DFT results

[r2SCAN] NaEuSiO4 [Pnma]: computed bandgap energy = 0.48 eV
[HSE06] tetragonal YFeIrSi₂ [I-4m2, no. 119]: computed bandgap energy = 0.00 eV